Computed values

MgCdZn4S6 in Pmm2; hybrid DFT (HSE06); calculated smallest direct gap 3.112 eV
ZnZrF6 in R-3; HISS; calculated smallest direct gap 9.886 eV